Simulation summary

| crystal | space group | case | theory | remark | result |
|---|---|---|---|---|---|
| Hf$_2$CuSb$_3$ | #115 | r2SCAN-optimized geometry | r²SCAN + spin-orbit coupling | - | resistivity–mean free path product for transport along a, constant-λ approximation 14.3 ×10⁻¹⁶ Ω m²; product of bulk resistivity and electron mean free path for current along c, with constant mean free path 37.4 ×10⁻¹⁶ Ω m²; ρλ product (constant mean free path, from the direction-averaged conductivity) 18.0 ×10⁻¹⁶ Ω m² |
| Ir | - | - | r²SCAN (VASP) | not checked against measurements | resistivity–mean free path product, constant-λ approximation 3.75 ×10⁻¹⁶ Ω m² |
| SrNiGe | #62 | r²SCAN geometry, b < a < c setting | PBEsol | - | resistivity–mean free path product for transport along a, constant-λ approximation 45.2 ×10⁻¹⁶ Ω m²; ρλ along the b axis at constant λ 17.7 ×10⁻¹⁶ Ω m²; product of bulk resistivity and electron mean free path for current along c, with constant mean free path 21.7 ×10⁻¹⁶ Ω m²; ρλ product (constant mean free path, from the direction-averaged conductivity) 24.0 ×10⁻¹⁶ Ω m² |
| LuNi | Pnma | r2SCAN structure, axes b < c < a | HSE06 | - | resistivity–mean free path product for transport along a, constant-λ approximation 12.4 ×10⁻¹⁶ Ω m²; ρλ along the b axis at constant λ 9.96 ×10⁻¹⁶ Ω m²; product of bulk resistivity and electron mean free path for current along c, with constant mean free path 24.3 ×10⁻¹⁶ Ω m²; ρλ product (constant mean free path, from the direction-averaged conductivity) 13.5 ×10⁻¹⁶ Ω m² |
| Pd$_5$InAs | #123 | r2SCAN-optimized geometry | HSE06 | - | resistivity–mean free path product for transport along a, constant-λ approximation 39.6 ×10⁻¹⁶ Ω m²; product of bulk resistivity and electron mean free path for current along c, with constant mean free path 27.7 ×10⁻¹⁶ Ω m²; ρλ product (constant mean free path, from the direction-averaged conductivity) 34.6 ×10⁻¹⁶ Ω m² |
| La3Nb2N6 | I4/mmm | r2SCAN structure | r2SCAN | - | resistivity–mean free path product for transport along a, constant-λ approximation 24.9 ×10⁻¹⁶ Ω m²; product of bulk resistivity and electron mean free path for current along c, with constant mean free path 532 ×10⁻¹⁶ Ω m²; ρλ product (constant mean free path, from the direction-averaged conductivity) 36.6 ×10⁻¹⁶ Ω m² |
| Lu$_3$Ir | #62 | relaxed using the r2SCAN functional, c the shortest axis and b the longest | LAK | - | resistivity–mean free path product for transport along a, constant-λ approximation 32.2 ×10⁻¹⁶ Ω m²; ρλ along the b axis at constant λ 24.9 ×10⁻¹⁶ Ω m²; product of bulk resistivity and electron mean free path for current along c, with constant mean free path 27.2 ×10⁻¹⁶ Ω m²; ρλ product (constant mean free path, from the direction-averaged conductivity) 27.8 ×10⁻¹⁶ Ω m² |
| ScCoB$_4$ | #55 | relaxed using the r2SCAN functional, c the shortest axis and b the longest | r2SCAN | - | resistivity–mean free path product for transport along a, constant-λ approximation 18.4 ×10⁻¹⁶ Ω m²; ρλ along the b axis at constant λ 18.4 ×10⁻¹⁶ Ω m²; product of bulk resistivity and electron mean free path for current along c, with constant mean free path 21.3 ×10⁻¹⁶ Ω m²; ρλ product (constant mean free path, from the direction-averaged conductivity) 19.3 ×10⁻¹⁶ Ω m² |
| CaGaSn | #194 | r2SCAN-optimized geometry | HSE06 | - | resistivity–mean free path product for transport along a, constant-λ approximation 109 ×10⁻¹⁶ Ω m²; product of bulk resistivity and electron mean free path for current along c, with constant mean free path 86.8 ×10⁻¹⁶ Ω m²; ρλ product (constant mean free path, from the direction-averaged conductivity) 101 ×10⁻¹⁶ Ω m² |
| La2CuGe6 | Amm2 | r2SCAN structure, axes b < a < c | HSE06 | - | resistivity–mean free path product for transport along a, constant-λ approximation 22.9 ×10⁻¹⁶ Ω m²; ρλ along the b axis at constant λ 20.2 ×10⁻¹⁶ Ω m²; product of bulk resistivity and electron mean free path for current along c, with constant mean free path 50.0 ×10⁻¹⁶ Ω m²; ρλ product (constant mean free path, from the direction-averaged conductivity) 26.5 ×10⁻¹⁶ Ω m² |
| Pd$_2$Si | #189 | - | HSE06 | not checked against measurements | resistivity–mean free path product for transport along a, constant-λ approximation 22.9 ×10⁻¹⁶ Ω m²; product of bulk resistivity and electron mean free path for current along c, with constant mean free path 14.2 ×10⁻¹⁶ Ω m²; direction-averaged ρ₀λ product (constant mean free path approximation) 19.0 ×10⁻¹⁶ Ω m² |
| SnP$_3$ | #166 | r2SCAN-optimized geometry | r2SCAN | - | resistivity–mean free path product for transport along a, constant-λ approximation 33.8 ×10⁻¹⁶ Ω m²; product of bulk resistivity and electron mean free path for current along c, with constant mean free path 19.7 ×10⁻¹⁶ Ω m²; ρλ product (constant mean free path, from the direction-averaged conductivity) 27.3 ×10⁻¹⁶ Ω m² |
| Ca$_5$Au$_4$ | #14 | relaxed using the r2SCAN functional, c the shortest axis and b the longest | LAK | - | ρλ product (constant mean free path, from the direction-averaged conductivity) 25.8 ×10⁻¹⁶ Ω m² |
| A15 Zr3Au | Pm-3n | r2SCAN structure | HSE06 | - | resistivity–mean free path product, constant-λ approximation 15.8 ×10⁻¹⁶ Ω m² |
| m-Ni$_4$B$_3$ | - | r²SCAN geometry, b < a < c setting | HSE06 | - | ρλ product (constant mean free path, from the direction-averaged conductivity) 17.9 ×10⁻¹⁶ Ω m² |
| ilmenite AgBiO$_3$ | - | r2SCAN-optimized geometry | HSE06 | its Fermi surface is small, so slight doping could change this greatly; this method found a gap on its coarse mesh, which may be false | resistivity–mean free path product for transport along a, constant-λ approximation 1750 ×10⁻¹⁶ Ω m²; product of bulk resistivity and electron mean free path for current along c, with constant mean free path 1720 ×10⁻¹⁶ Ω m²; ρλ product (constant mean free path, from the direction-averaged conductivity) 1740 ×10⁻¹⁶ Ω m² |